First-principles data

Crystal	Symmetry	Case	Functional	Bader charge of Hf (mean over 2 atoms 2.2 Å from the defect's centre) [e]	Bader charge of Hf (one atom 2.3 Å from the defect's centre) [e]	Bader charge of O (mean over 2 atoms 2.5 Å from the defect's centre) [e]	Bader charge of O (one atom 2.7 Å from the defect's centre) [e]	Bader charge of O (mean over 3 atoms 2.8 Å from the defect's centre) [e]	Bader charge of O (mean over 2 atoms 2.9 Å from the defect's centre) [e]
monoclinic HfO₂	P2₁/c	F on the O site, charge +1, on the O site with 3 Hf at 2.04 to 2.14 Å	r²SCAN	2.66	2.66	-1.33	-1.30	-1.29	-1.35